DFT results

When ordered Cd$_{0.2}$Zn$_{0.8}$O (R3m) ((0001) plane strained biaxially by +1%) is calculated with DFT-LDA, the calculated smallest direct gap is 0.155 eV.

When In$_{2}$AlN$_{3}$ (I$\bar{4}$m2) ((001) biaxial strain, ε$_{∥}$ = +1.5%, ε$_{⊥}$ = 0) is calculated with M06-HF, the calculated smallest direct gap is 7.620 eV.